Computed values

* C4H4Li2O6 (No. 14): r2SCAN+rVV10 E_hull 128 meV/atom, cohesive energy Ec 4.96 eV atom⁻¹, calculated density 1.95 g/cm³
* Bi4Al7CrO18 (No. 3): HSE06 hybrid DFT computed energy gap 3.62 eV
* Na2EuInSb2 (No. 26): r2SCAN+rVV10 maximum integrated spin magnetization within an atomic sphere 6.88 μB, average spin splitting within 1 eV below the valence band maximum 0.003 eV, avg. spin splitting (CBM to CBM + 1 eV) 0.020 eV, total energy of the lowest non-AM ordering minus that of the lowest AM ordering -0.9 meV per magnetic atom
* LaScSi (No. 129): r2SCAN meta-GGA real part of the dielectric function at 633 nm 11, ε2 at 633 nm 18
* CeFe(PO4)2 (No. 147): HSE06 hybrid DFT max abs(m) in Fe atomic spheres 4.12 μB, max abs(m) in Ce atomic spheres 0.97 μB
* La4Bi2Te (No. 122): r2SCAN+rVV10 mean net atomic charge of La from Bader analysis 1.24 e, mean net atomic charge of Bi from Bader analysis -1.70 e, mean net atomic charge of Te from Bader analysis -1.55 e
* Zr2TiPd4P4 (No. 6): r2SCAN meta-GGA 400–700 nm absorption cross section per volume of a sphere in water in the small-particle limit 13 μm²/μm³, 700–1350 nm absorption cross section per volume of a sphere in water in the small-particle limit 3.7 μm²/μm³
* Ni4PdAlP (No. 123): r2SCAN meta-GGA volume per atom 11.9 Å³ per atom
* MnIn2F6 (P-1): r2SCAN+U shifted to the HSE06 gap 589 nm refractive index along an indicatrix axis inclined at 23° to a 1.69, RI at 589 nm (vibration direction 45° from b) 1.74, principal refractive index at 589 nm (axis inclined 26° to c) 1.91
* La2RhIr3Ge4 (No. 115): r2SCAN meta-GGA volume per atom 18.7 Å³ per atom
* C2H8Cl3MnN (No. 14): r2SCAN+rVV10 shear modulus μ 6.8 GPa, E-modulus 18.2 GPa, Poisson's ratio 0.33, calculated density 1.97 g/cm³, bulk modulus of elasticity 16.7 GPa, universal elastic anisotropy index 1.8
* TlBeInF4 (No. 11): HSE06 hybrid DFT computed energy gap 2.48 eV
* Mg14NiFeO16 (Pmmm): r2SCAN+U shifted to the HSE06 gap refractive index along the a axis at 589 nm 1.79, index of refraction along b at a wavelength of 589 nm 1.79, index of refraction along c at a wavelength of 589 nm 1.76
* TiPtZn (No. 194): r2SCAN meta-GGA electronic DOS at the Fermi energy 0.43 per eV per atom
* VAlB4 (No. 71): r2SCAN meta-GGA mean Bader basin volume V_Bader of V 8.6 Å³, mean Bader basin volume V_Bader of Al 3.9 Å³, mean Bader basin volume V_Bader of B 9.1 Å³
* AgMnF6 (No. 139): r2SCAN+U maximum integrated spin magnetization within an atomic sphere 2.57 μB